Simulation summary

PbSe (Fm-3m), (110) surface, 17.5 Å slab, with a stepped cut in a cell of 6.18 × 8.74 Å | DFT (r2SCAN) (remark: may be a surface state) | depth of the highest filled level below the vacuum level: 4.69 eV